First-principles data

1. La$_2$Si$_2$O$_7$ in No. 14, holes: r²SCAN + SOC maximum power factor divided by relaxation time at 300 K 8.3 ×10¹⁰ W/(m K² s)
2. VAlO$_4$ in No. 2, electrons: HSE06 + SOC (remark: The electrons are so heavy that they may hop rather than move in bands, which the calculation assumes) maximum power factor divided by relaxation time at 300 K 3.8 ×10¹⁰ W/(m K² s), maximum power factor divided by relaxation time at 600 K 4.3 ×10¹⁰ W/(m K² s), maximum power factor divided by relaxation time at 900 K 4.2 ×10¹⁰ W/(m K² s)
3. LiRbSO$_4$ in No. 14, holes: r²SCAN + SOC (remark: The holes are so heavy that they may hop rather than move in bands, which the calculation assumes) maximum power factor divided by relaxation time at 600 K 5.5 ×10¹⁰ W/(m K² s)
4. Sb$_2$SiTe$_4$ in No. 166, electrons: HSE06 + SOC maximum PF/τ at 300 K with a Seebeck coefficient of at least 100 μV/K in magnitude 9.5 ×10¹⁰ W/(m K² s)
5. 413 MAX phase Ti$_4$AlN$_3$, holes: HSE06 + SOC maximum power factor divided by relaxation time at 300 K 0.47 ×10¹⁰ W/(m K² s)
6. PdSi3P2 in P1, electrons: r²SCAN + SOC (remark: The undoped crystal's own electrons and holes change the coefficient by 10 μV/K or more up to 10¹⁸ per cm³ at 300 K, up to 10¹⁹ at 600 K and up to 10²⁰ at 900 K, and the second set's often at heavier doping and lower temperature too. Those values hang on the gap, and on giving electrons and holes the same relaxation time. r2SCAN usually makes a gap too narrow. HSE06 gives these bands a gap of 0.35 eV) maximum PF/τ at 600 K with a Seebeck coefficient of at least 100 μV/K in magnitude 13 ×10¹⁰ W/(m K² s)
7. ordered Na$_{0.5}$Li$_{1.5}$Si$_3$ in No. 62, holes: HSE06 + SOC maximum power factor divided by relaxation time at 900 K 16 ×10¹⁰ W/(m K² s)
8. ordered MgTe$_{0.8}$Se$_{0.2}$ in No. 156, holes: HSE06 + SOC maximum PF/τ at 300 K with a Seebeck coefficient of at least 100 μV/K in magnitude 1.2 ×10¹⁰ W/(m K² s), maximum PF/τ at 600 K with a Seebeck coefficient of at least 100 μV/K in magnitude 11 ×10¹⁰ W/(m K² s)
9. MoW$_3$Se$_4$S$_4$ in No. 156, electrons: HSE06 + SOC maximum PF/τ at 600 K with a Seebeck coefficient of at least 100 μV/K in magnitude 18 ×10¹⁰ W/(m K² s), maximum PF/τ at 900 K with a Seebeck coefficient of at least 100 μV/K in magnitude 34 ×10¹⁰ W/(m K² s)
10. Bi2S3 in C2/m, holes: r²SCAN + SOC (remark: The undoped crystal's own electrons and holes change the coefficient by 10 μV/K or more up to 10¹⁹ per cm³ at 600 K and up to 10²⁰ at 900 K, and the second set's often at heavier doping and lower temperature too. Those values, of which some even have their sign reversed, hang on the gap, and on giving electrons and holes the same relaxation time. r2SCAN usually makes a gap too narrow. HSE06 gives these bands a gap of 0.62 eV) maximum power factor divided by relaxation time at 900 K 28 ×10¹⁰ W/(m K² s)
11. GaInZn$_2$O$_5$ in No. 194, electrons: r²SCAN + SOC maximum power factor divided by relaxation time at 600 K 5.4 ×10¹⁰ W/(m K² s), maximum power factor divided by relaxation time at 900 K 9.7 ×10¹⁰ W/(m K² s)
12. ordered In$_{0.25}$Al$_{0.75}$Te in No. 186, electrons: HSE06 + SOC maximum power factor divided by relaxation time at 300 K 15 ×10¹⁰ W/(m K² s), maximum power factor divided by relaxation time at 600 K 45 ×10¹⁰ W/(m K² s), maximum power factor divided by relaxation time at 900 K 73 ×10¹⁰ W/(m K² s)
13. 4H-Ge, electrons: HSE06 + SOC maximum PF/τ at 300 K with a Seebeck coefficient of at least 100 μV/K in magnitude 22 ×10¹⁰ W/(m K² s)
14. Sn$_3$Bi$_2$Te$_2$S$_4$ in No. 166, electrons: r²SCAN + SOC (remark: The undoped crystal's own electrons and holes change the coefficient by 10 μV/K or more up to 10¹⁹ per cm³ at 300 K, up to 10¹⁹ at 600 K and up to 10²⁰ at 900 K, and the second set's often at heavier doping and lower temperature too. Those values, of which some even have their sign reversed, hang on the gap, and on giving electrons and holes the same relaxation time. r2SCAN usually makes a gap too narrow. HSE06 gives these bands a gap of 0.12 eV) maximum power factor divided by relaxation time at 300 K 8.4 ×10¹⁰ W/(m K² s), maximum power factor divided by relaxation time at 600 K 21 ×10¹⁰ W/(m K² s), maximum power factor divided by relaxation time at 900 K 31 ×10¹⁰ W/(m K² s)
15. MoWSeS$_3$ in No. 156, electrons: HSE06 + SOC maximum power factor divided by relaxation time at 300 K 10 ×10¹⁰ W/(m K² s), maximum power factor divided by relaxation time at 600 K 24 ×10¹⁰ W/(m K² s), maximum power factor divided by relaxation time at 900 K 37 ×10¹⁰ W/(m K² s)
16. LaHO in No. 129, electrons: HSE06 + SOC maximum PF/τ at 600 K with a Seebeck coefficient of at least 100 μV/K in magnitude 10 ×10¹⁰ W/(m K² s)
17. BaSr4Te5 in I4/mmm, electrons: HSE06 + SOC maximum power factor divided by relaxation time at 300 K 7.2 ×10¹⁰ W/(m K² s), maximum power factor divided by relaxation time at 600 K 21 ×10¹⁰ W/(m K² s), maximum power factor divided by relaxation time at 900 K 37 ×10¹⁰ W/(m K² s)
18. ordered SnTe$_{0.2}$Se$_{0.8}$ in No. 12, holes: r²SCAN + SOC (remark: The undoped crystal's own electrons and holes change the coefficient by 10 μV/K or more up to 10¹⁸ per cm³ at 300 K, up to 10¹⁹ at 600 K and up to 10²⁰ at 900 K, and the second set's often at heavier doping and lower temperature too. Those values, of which some even have their sign reversed, hang on the gap, and on giving electrons and holes the same relaxation time. r2SCAN usually makes a gap too narrow. HSE06 gives these bands a gap of 0.14 eV) maximum power factor divided by relaxation time at 300 K 29 ×10¹⁰ W/(m K² s), maximum power factor divided by relaxation time at 600 K 75 ×10¹⁰ W/(m K² s), maximum power factor divided by relaxation time at 900 K 120 ×10¹⁰ W/(m K² s)
19. HgAg$_2$GeO$_4$ in No. 42, holes: HSE06 + SOC maximum power factor divided by relaxation time at 300 K 13 ×10¹⁰ W/(m K² s), maximum power factor divided by relaxation time at 600 K 21 ×10¹⁰ W/(m K² s), maximum power factor divided by relaxation time at 900 K 23 ×10¹⁰ W/(m K² s)
20. Ba$_3$Te$_4$O$_{11}$ in No. 2, holes: r²SCAN + SOC (remark: The holes are so heavy that they may hop rather than move in bands, which the calculation assumes) maximum power factor divided by relaxation time at 300 K 4.1 ×10¹⁰ W/(m K² s), maximum power factor divided by relaxation time at 600 K 4.0 ×10¹⁰ W/(m K² s), maximum power factor divided by relaxation time at 900 K 3.6 ×10¹⁰ W/(m K² s)
21. Na$_6$Ge$_2$S$_7$ in No. 15, electrons: HSE06 + SOC maximum power factor divided by relaxation time at 900 K 7.9 ×10¹⁰ W/(m K² s)
22. GaInTeO$_6$ in No. 163, holes: r²SCAN + SOC (remark: The holes are so heavy that they may hop rather than move in bands, which the calculation assumes) maximum power factor divided by relaxation time at 900 K 35 ×10¹⁰ W/(m K² s)
23. perovskite HfSrS$_3$, holes: HSE06 + SOC maximum PF/τ at 600 K with a Seebeck coefficient of at least 100 μV/K in magnitude 16 ×10¹⁰ W/(m K² s)
24. Al$_4$CdAs$_4$Se in No. 160, holes: r²SCAN + SOC maximum power factor divided by relaxation time at 300 K 7.0 ×10¹⁰ W/(m K² s), maximum power factor divided by relaxation time at 600 K 25 ×10¹⁰ W/(m K² s), maximum power factor divided by relaxation time at 900 K 47 ×10¹⁰ W/(m K² s)